When the gas-phase ion-pair formation e⁻ + HfMe(OMe) → Hf(OMe)⁺ + CH3⁻ + e⁻ is calculated with B2GP-PLYP-D3(BJ)//ωB97X-D3(BJ) (remark: not checked against measurements), the thermodynamic threshold energy at 0 K is 9.00 eV.